Computed values

r2SCAN gives monoclinic Ba2La2Cu2Se3S3 [Pm, monoclinic] a m_e* of 0.58 m_e.
r2SCAN+D4 gives rhombohedral C3H12GaN [R3m, rhombohedral] (at 2 GPa) (remark: doubtful) a m_e* of 1.79 m_e.
GLLB-SC predicts that triclinic NaAgI6 [P-1, triclinic] (+1.5% biaxial strain in the (001) plane, other dimensions held) has a m_e* of 1.10 m_e.
mBJ gives anticotunnite Li2O (+1.5% uniaxial strain along [001], other dimensions held) (remark: doubtful: the differences between the cells may be largely numerical noise or rounding) a m_e* of 0.79 m_e.
PBEsol predicts that ilmenite-type ZnGeO3 [R-3] (+0.75% shear strain between [0001] and [1-100]) has a m_e* of 0.23 m_e.
r2SCAN gives V2CoIrSi2 [P-4m2] (on the lattice of Nb2CoIrSi2) (remark: doubtful) a m_e* of 0.44 m_e.
r2SCAN predicts that monoclinic Cu2GeS3 (-3% biaxial strain in the (100) plane, other dimensions held) has a m_e* of 0.17 m_e.
r2SCAN+rVV10 gives phenanthrene (C14H10) (at 1 GPa) (remark: doubtful) a m_e* of 2.61 m_e.
GLLB-SC predicts that hexagonal Na2SeS [P63mc, hexagonal] (-1.6% biaxial strain in the (10-10) plane) has a m_e* of 0.50 m_e.
r2SCAN gives orthorhombic K2TlPO4 [Imm2, orthorhombic] (-0.75% biaxial strain in the (001) plane) (remark: doubtful) a m_e* of 1.11 m_e.
LDA gives rhombohedral SbTlF6 [R-3, rhombohedral] a m_e* of 0.98 m_e.
MGGAC predicts that triclinic Cs2H2SSe [P-1, triclinic] (remark: doubtful) has a m_e* of 0.58 m_e.
rev-vdW-DF2 predicts that triclinic ICl3 [P-1, triclinic] (remark: doubtful) has a m_e* of 0.57 m_e.
HLE17 predicts that gamma-GaSe [R3m] (+1.5% uniaxial strain along [11-20]) has a m_e* of 0.18 m_e. In experiments on unstrained GaSe (phase not stated), the electron mass is 0.5 m_e (in the basal plane, indirect-gap conduction band minimum).
MGGAC predicts that rhombohedral CaSnC2O6 [R-3, rhombohedral] (+1.5% biaxial strain in the (0001) plane) (remark: doubtful) has a m_e* of 1.22 m_e.
HSE06+D3 gives orthorhombic CClN [Imm2, orthorhombic] a m_e* of 0.79 m_e.